Computed values

Q: What does r2SCAN+rVV10 give for a C atom (bonded to 3 C and Hf; one of 2 alike) of intact adsorbed Hf(MeCp)2Me(OMe) on Ru(0001), with a quarter layer of O in hcp hollows (2×2) (coverage 0.57 per nm²) (remark: at best metastable, as a reacted form is lower)?
A: The shortest bond length C-C is 1.41 Å, the longest bond length C-C is 1.48 Å, the bond length C-Hf is 2.58 Å and the height above the adsorbate-free surface's top heavy atom is 2.5 Å.

Task: estimate the r2SCAN+rVV10 result for a C atom (bonded to 2 C, and to Ru of the surface) of intact adsorbed dicobalt hexacarbonyl tert-butylacetylene on bare RuAl(110) surface (adsorbate coverage of 1.00 per nm²) (remark: partly dissociated, with a bond stretched by over 18%; at best metastable, as a reacted form is lower).
Answer: shortest bond length C-C 1.40 Å, longest bond length C-C 1.51 Å, bond length C-Ru (to the surface) 1.93 Å and height above the adsorbate-free surface's top heavy atom 2.0 Å

Q: What does r2SCAN+rVV10 give for a C atom (bonded to 4 C; one of 2 alike) of intact adsorbed 2,2,6,6-tetramethyl-3,5-heptanedione (enol) on bare Cu(111) (coverage 0.67 per nm²)?
A: The shortest bond length C-C is 1.52 Å, the longest bond length C-C is 1.54 Å and the height above the adsorbate-free surface's top heavy atom is 3.9 Å.

Q: What does r2SCAN+rVV10 give for a C atom (bonded to 3 C and Ru) of intact adsorbed Ru(EtCp)2 on bare Rh(111) (coverage 1.01 per nm²) (remark: partly dissociated, with a bond stretched by over 18%)?
A: The shortest bond length C-C is 1.43 Å, the longest bond length C-C is 1.50 Å, the bond length C-Ru is 2.21 Å and the height above the adsorbate-free surface's top heavy atom is 4.0 Å.

Q: What does r2SCAN+rVV10 give for a C atom (in a molecule with no bond to the surface; bonded to 3 C and Ru; one of 3 alike) of intact adsorbed (2,4-dimethylpentadienyl)(ethylcyclopentadienyl)ruthenium on hydroxylated alpha-phase Al₂O₃ (0001) with 15.3 × 10¹⁴ bridging OH groups per cm² (adsorbate coverage of 0.73 per nm²)?
A: The shortest bond length C-C is 1.42 Å, the longest bond length C-C is 1.50 Å, the bond length C-Ru is 2.16 Å and the height above the adsorbate-free surface's top heavy atom is 4.2 Å.